| formula | space group | case | theory | remark | surface energy [J m⁻²] | observed |
|---|---|---|---|---|---|---|
| YMnAl | P4/nmm | (100) surface, 4.2 Å film | PBEsol | doubtful | 1.47 | - |
| diaspore-type HO$_{2}$Sc (010) surface | - | 6.5 Å thick film | MACE-MPA-0+D3(BJ) (machine-learned potential) | - | 1.54 | - |
| Sc3CoC4 | Immm | (100) surface, 5.1 Å film | LDA | - | 2.67 | - |
| GeSb$_{2}$Te$_{4}$ (10$\bar{1}$1) surface | R$\bar{3}$m, no. 166 | 7.3 Å thick film | PBEsol | - | 0.35 | - |
| Hg$_{2}$Na (11$\bar{2}$0) surface | P6/mmm, no. 191 | 10.3 Å thick film | PBE | - | 0.31 | - |
| Co$_{2}$Ni$_{2}$Pt (11$\bar{2}$0) surface | R3m, no. 160 | 5.1 Å thick film | EAM (force field) | - | 2.32 | - |
| α-Fe2O3 | R-3c | (0001) surface, 8.8 Å film | r²SCAN | - | 1.88 | Fe2O3 (R-3c): mean surface energy = 1.35 J/m² (300 K) |
| CoFe$_{2}$MnNi$_{2}$ (001) surface | P2/m, no. 10 | 6.1 Å thick film | PBE | - | 1.87 | - |